Task: estimate the PBEsol (partly with r2SCAN force constants) + T-matrix and Boltzmann transport result for a substitutional vanadium impurity at the Si site in 4H-silicon carbide (4H polytype, quasi-cubic (k) Si site, charge -1, 2 unpaired electrons, no free-carrier scattering, 1e20 defects/cm³, averaged over directions) (remark: the same calculation in r2SCAN missed its lab check on dopants that give free carriers; leaves out scattering by the defect's spin or reorientation; from a small supercell, whose images affect the defect strongly; sensitive to a small gap between the defect's levels).
Answer: lattice thermal conductivity at 300 K (with only the defect's mass change) 304 W/(m K)